Simulation summary

Within PBEsol, monoclinic Mo5Ti3 (C2/m, No. 12) is found to have a mean distance from the Ti site to its 8 nearest neighbours of 2.717 Å.